First-principles data

r2SCAN ΔSCF on r2SCAN+rVV10 geometries gives a surface Hf atom (bonded to 6 O, and to N of the adsorbate; 1.9 Å below the adsorbate-free surface's top heavy atom) beside the adsorbed product of the step OH* + aniline → NHPh* + H2O on OH-terminated m-HfO2(-111) (terminal OH: 2.3 nm⁻², bridging OH: 2.3 nm⁻²) (adsorbed at a surface density of 0.76 × 10¹⁴ per cm²) (remark: its lab check passed, but had no case like this; the product may have lower forms; less sure for a transition metal in a compound) a binding energy offset of the hafnium 4f7/2 photoemission peak from the substrate's own peak of -0.31 eV, an initial-state term of ΔE_B(Hf 4f7/2) relative to the substrate line of -0.28 eV and a screening component of the substrate-referenced hafnium 4f7/2 binding-energy shift of -0.03 eV.